Computed values

Task: estimate the DFT-r2SCAN result for monoclinic AgMg₁₁La(010) (#12) (top layer a half layer of Mg, then 2 Mg and 2 Mg).
Answer: outer atoms move out from slab middle (Mg) -0.54 Å

Task: estimate the DFT-r2SCAN result for the (110) surface of K3ZnH5 (I4/mcm) (ending in half a plane of K2H2 over K).
Answer: outer atoms move out from slab middle (K) -0.33 Å and outer atoms move out from slab middle (H) 0.08 Å